First-principles data

Within r2SCAN on r2SCAN+rVV10 geometries, a surface Al atom (bonded to 3 N, and to Xe of the adsorbate; 0.1 Å below the adsorbate-free surface's top heavy atom) beside reacted XeF2 (split into Xe (on Al) and 2 × F (on Al)) on clean AlN(10-10) slab (adsorbate coverage of 1.08 per nm²) (remark: other products may be lower) is found to have a ground-state Bader charge of Al of 2.36 e and a final-state partial charge on Al from Bader analysis, including the charge of the core hole of 2.52 e.

A surface Al atom (bonded to F and 3 O; 1.6 Å below the adsorbate-free surface's top heavy atom) beside intact adsorbed H2O2 on amorphous Al2O3 with 7.2 F per nm² (coverage 0.90 per nm²) was studied in r2SCAN on r2SCAN+rVV10 geometries (remark: one small patch, and a learned potential made the glass; the surface is metastable, as it has a lower form; a bond of the surface opens), where its ground-state Bader charge of Al equals 2.50 e and its final-state partial charge on Al from Bader analysis, including the charge of the core hole equals 2.96 e.